[r2SCAN+rVV10] Cl-adsorbed β-Si3N4(10-10) (9.1 atoms/nm² added to the pristine surface), 1.32 nm² cell (remark: a rebuilt layer, which a real surface needn't reach): mean Bader charge (added Cl bonded to 1 N) = 0.06 e, mean Cl-N bond length (added Cl bonded to 1 N) = 1.723 Å
[r2SCAN+rVV10] otherwise clean, siloxane-terminated (0001) surface of α-quartz SiO2 at an adsorbed HF coverage of 0.7 nm⁻², 1.44 nm² cell (remark: a rebuilt layer, which a real surface needn't reach): mean Bader charge (added H bonded to 1 O) = 0.64 e, mean H-O bond length (added H bonded to 1 O) = 0.972 Å
[r2SCAN+rVV10] bare m-HfO2(001) in a rearranged geometry after 1:2 exchange of oxygen for chlorine at 2.8 O sites/nm², 1.05 nm² cell (remark: a rebuilt layer, which a real surface needn't reach): mean Bader charge (added Cl bonded to 2 Hf) = -0.69 e, mean Cl-Hf bond length (added Cl bonded to 2 Hf) = 2.615 Å
[r2SCAN+rVV10] initially bare Si(100), with buckled dimers (p(2×2)), after adsorbing 1.7 HBr per nm², 1.18 nm² cell: mean Bader charge (added Br bonded to 1 Si) = -0.70 e, mean Br-Si bond length (added Br bonded to 1 Si) = 2.245 Å
[r2SCAN+rVV10] germanium (100) surface, initially bare with p(2×2) buckled dimers, after adsorption of 3.1 × 10¹⁴ HCl molecules/cm², 1.28 nm² cell: mean Bader charge (added Cl bonded to 1 Ge) = -0.55 e, mean Cl-Ge bond length (added Cl bonded to 1 Ge) = 2.177 Å
[r2SCAN+rVV10] initially bare monoclinic ZrO2(-111), after replacing 5.3 O per nm² by 2 Cl each, 1.33 nm² cell (remark: a rebuilt layer, which a real surface needn't reach): mean Bader charge (added Cl bonded to 2 Zr) = -0.64 e, mean Cl-Zr bond length (added Cl bonded to 2 Zr) = 2.585 Å
[r2SCAN+rVV10] HCl-covered hydroxylated α-Al2O3(0001) (bridging OH 15.3 nm⁻², HCl 2.9 nm⁻²), 1.37 nm² cell: mean Bader charge (added H bonded to 1 Cl and 1 O) = 0.57 e, mean H-O bond length (added H bonded to 1 Cl and 1 O) = 1.129 Å, mean H-Cl bond length (added H bonded to 1 Cl and 1 O) = 1.640 Å
[r2SCAN+rVV10] AlN(10-10) (initially clean) + 4.3 HF(ads) per nm², 0.93 nm² cell: mean Bader charge (added F bonded to 1 Al) = -0.89 e, mean F-Al bond length (added F bonded to 1 Al) = 1.670 Å
[r2SCAN+rVV10] rearranged, otherwise bare β-Ga2O3(010) slab with H adatoms at an areal density of 20.4 nm⁻², 1.37 nm² cell (remark: a rebuilt layer, which a real surface needn't reach): mean Bader charge (added H bonded to 1 O) = 0.61 e, mean H-O bond length (added H bonded to 1 O) = 0.979 Å
[r2SCAN+rVV10] Mo(110) + 4.8 H/nm² (adsorbed on the bare surface), 0.84 nm² cell: mean Bader charge (added H bonded to 3 Mo) = -0.50 e, mean H-Mo bond length (added H bonded to 3 Mo) = 1.990 Å
[r2SCAN+rVV10] initially bare (110)-oriented rutile TiO2 after a surface uptake of 0.9 × 10¹⁴ HF/cm², 1.15 nm² cell (remark: sensitive to the slab's thickness): mean Bader charge (added F bonded to 1 Ti) = -0.63 e, mean F-Ti bond length (added F bonded to 1 Ti) = 1.782 Å
[r2SCAN+rVV10] Al(110) + 6.7 O/nm² (adsorbed on the bare surface), 0.90 nm² cell (remark: a rebuilt layer, which a real surface needn't reach): mean Bader charge (added O bonded to 3 Al) = -1.76 e, mean O-Al bond length (added O bonded to 3 Al) = 1.841 Å